Formula  Symmetry  Method  ε′(633 nm)  Imaginary part of the dielectric constant at a wavelength of 633 nm
CaZrCu2  P4/mmm  r²SCAN  -1.3  14
NbVNi  Imma  r²SCAN  -0.37  28
YPt$_2$Al$_3$  C2/m, No. 12  r²SCAN  -9.5  12
Sc4Pd2Zn  R-3m  r²SCAN  -2.9  8.9
Y$_5$Ru$_3$  I4/mcm, No. 140  r²SCAN  0.89  24
Nb$_2$CrFe  Fm-3m, No. 225  r²SCAN  -7.6  44
Hf$_3$Rh$_5$  Cmmm, No. 65  r²SCAN  2.9  23
La$_2$MgPt$_3$Ge$_4$  P-4m2, No. 115  r²SCAN  2.1  12
Zn$_4$Ga$_7$Al  P-3m1, No. 164  r²SCAN  -28  32
Sc2HfNi3  Cmmm  r²SCAN  0.87  8.2
Ni$_7$ZnSb$_2$As$_2$  I4/mmm, No. 139  r²SCAN  -8.3  18
CaHfSe$_3$  P6$_3$/mmc, No. 194  r2SCAN+rVV10  10  3.4
CaGa6  P4/mmm  r²SCAN  -1.2  35
CaYIrAg  P4mm, No. 99  r²SCAN  -7.2  11
Sc$_6$CuIn$_2$  P-62m, No. 189  r²SCAN  -2.3  15
Fe$_2$Ni$_2$Ga  R-3m, No. 166  r²SCAN  -3.4  18